AuCdSb (F-43m): theory against experiment

Lattice constant a: calculated: DFT (PBEsol) 6.549 Å | experiment: 6.253 Å (cubic)